HSE06 hybrid DFT run on calcium lanthanum silver germanide (Ca₂LaAg₂Ge₂) in No. 166, (112̄0) surface, 6.8 Å film finished: computed band gap = 0.00 eV